{"formula": "cubic copper", "sg": "Fm-3m", "case": "substitutional Ta-Ta pair on Cu sites, 108-site supercell, 3.57 Å apart, on lattice sites 3.57 Å apart, sharing 4 host neighbours", "xc": "r2SCAN", "local magnetic moment on Ta [μB]": 0.00}